r2SCAN+rVV10 predicts that Br-adsorbed InP(110) (θ = 8.2 Br/nm², initially adsorbate-free surface) (periodic surface cell, 1.47 nm² in area) (remark: a rebuilt layer, which a real surface needn't reach; from a provisional projection) has a mean ICOHP per Br–In bond, added Br with 2 In neighbours of -2.98 eV and an ICOBI_avg (Br–In) for added Br with 2 Br–In bonds of 0.47.